{"formula": "amorphous InGaZnO₄ with a low mass density of 5.24 g cm⁻³", "case": "O atom (neighbours Zn at 1.92 Å (which has 4 O), Zn at 2.01 Å (3 O), In at 2.07 Å (5 O), In at 2.42 Å (5 O)), defect-free, melt-quenched sample 1, broadened by 1 eV, energy scale aligned to the experimental peak of ZnO", "xc": "r2SCAN with a full core hole", "remark": "not checked against measurements; a learned potential made the glass", "peak cross-section of the O K-edge absorption (1st of 3 peaks) [Mb]": 0.85, "peak cross-section of the O K-edge absorption (2nd of 3 peaks) [Mb]": 0.79, "peak cross-section of the O K-edge absorption (3rd of 3 peaks) [Mb]": 0.68}